Within MACE-MPA-0 (machine-learned potential), a neutral Ru-on-Ge antisite (8-fold site) in Ru3PtNi3Ge4 in P3m1 (33-atom cell, from the pure elements) is found to have a defect formation energy of 1.72 eV.